Calculated properties

TPSS gives wurtzite MgO (space group P63mc) (on the lattice of ZnO) an electron effective mass of 0.34 m_e.
DFT-LDA gives Sc6Se2Te7 (space group C2/m) (remark: doubtful) an electron effective mass of 0.54 m_e.
DFT (PBEsol) predicts that a 2D form of ordered In0.75Ga0.25Te0.5Se0.5 (uniaxial strain of -1% in the sheet plane, transverse to the shortest primitive vector) has an electron effective mass of 0.19 m_e.
RPBE gives monoclinic lanthanum nickel aluminum oxide (La2NiAlO6) (space group #12) (remark: doubtful: the gap is so narrow that the bands may be inverted) an electron effective mass of 1.40 m_e.
rev-vdW-DF2 predicts that hexagonal Zn3LuPAs2 (space group #187) (+1% [0001] uniaxial strain, lateral dimensions fixed) has an electron effective mass of 0.07 m_e.
DFT (PBE) predicts that rhombohedral Li8GeO6 (space group #148) has an electron effective mass of 0.66 m_e.
revPBE predicts that monoclinic ordered Ga1.5Al0.5O3 (space group #8) has an electron effective mass of 0.27 m_e.
DFT (PBE) predicts that monoclinic scandium gallium aluminum nitride (Sc3Ga2AlN6) (space group #8) (under 8 GPa pressure) (remark: doubtful) has an electron effective mass of 0.74 m_e.
r2SCAN meta-GGA gives tetragonal barium zirconium titanium oxide (Ba3Zr2TiO9) (space group #123) an electron effective mass of 0.77 m_e.
DFT (PBEsol) predicts that tetragonal ordered Mg0.25Cd0.5Zn0.25Te (space group #82) (+1% (001) biaxial strain) has an electron effective mass of 0.09 m_e.
DFT (PBEsol) gives monoclinic ordered CdTe0.25Se0.25S0.5 (space group #8) an electron effective mass of 0.07 m_e.
rev-vdW-DF2 gives AlB3P4 (space group Pmm2) (remark: doubtful) an electron effective mass of 0.44 m_e.
DFT (PBE) predicts that rhombohedral ordered Mg0.5Zn0.5SnO3 (space group #146) (+1.5% (0001) biaxial strain) has an electron effective mass of 0.23 m_e.
DFT (PBEsol) gives β-GaInO3 (+0.8% (001) biaxial strain) an electron effective mass of 0.20 m_e.
WC gives monoclinic lanthanum lutetium yttrium oxide (LaLuY2O6) (space group #6) ([010] axis strained uniaxially by -2%) an electron effective mass of 0.94 m_e.
DFT (PBEsol) gives tetragonal zinc lanthanum scandium oxide (ZnLaScO4) (space group #107) an electron effective mass of 0.66 m_e.
PBE+D3(BJ) gives monoclinic magnesium tin zinc oxide (MgSn3Zn2O6) (space group #6) (remark: doubtful) an electron effective mass of 0.81 m_e.
DFT-LDA gives MoSSe (space group P63mc) an electron effective mass of 0.53 m_e.
r²SCAN+D3(BJ) gives monoclinic ordered Cd0.5Zn0.5ClBr (space group #8) (+2% (100) biaxial strain) an electron effective mass of 0.33 m_e.
DFT (PBEsol) predicts that orthorhombic manganese sulfide (MnS) (space group #36) (shear strain of +3% between the [100] and [010] directions) (remark: doubtful) has an electron effective mass of 1.94 m_e.
DFT (PBEsol) gives orthorhombic scandium tin oxide (Sc2SnO5) (space group #63) (remark: doubtful) an electron effective mass of 0.88 m_e.
GFN1-xTB (tight binding) gives rhombohedral silver copper iodide (Ag3CuI4) (space group #166) an electron effective mass of 0.26 m_e.
r²SCAN+D4 predicts that trigonal ordered AlTe0.25Se0.25S0.5 (space group #156) has an electron effective mass of 0.66 m_e.
SCAN gives rhombohedral AlInScYO6 (space group #146) ([1-100] axis strained uniaxially by +3%) an electron effective mass of 0.46 m_e.